DFT results

crystal, space group, case, theory, result
ordered Hf₀.₅Zr₀.₅O₂, P1̄, -, r2SCAN+rVV10, Wad on Pt(111) (r²SCAN+rVV10) 1.31 J m⁻²; γ_int with Pt(111) (r²SCAN+rVV10) 2.23 J m⁻²; wetting ratio with the platinum (111) surface calculated using r2SCAN with the rVV10 van der Waals correction 0.31
Zn2MnO3, Cmc21, "partner: Pt(111), face: (1 1 0)", r2SCAN+rVV10, Wad on Pt(111) (r²SCAN+rVV10) 2.11 J m⁻²